Simulation summary

Experiment gives SiO2 (amorphous) an ionisation energy of 9.4 eV. rutile-type SiO2 (110) (14.8 Å thick layer) was studied in r2SCAN, where its ionization potential (IP) equals 8.26 eV. A neutral Bi-on-Sc antisite in a sheet of ScGeBiTe4 (28-atom cell) was studied in HSE03 (remark: doubtful), where its ionization potential (IP) equals 5.96 eV. Within r2SCAN+D3(BJ), CdSbS2Br (010) in C2/m (7.8 Å thick layer) is found to have an ionization potential (IP) of 6.32 eV. Measurements on KI (Fm-3m) find an ionisation energy of 7 eV (approximate intrinsic photoelectric threshold, photoemission threshold). Within PBEsol+D3, B2 KI (110) (6.1 Å thick layer) is found to have an ionization potential (IP) of 5.16 eV.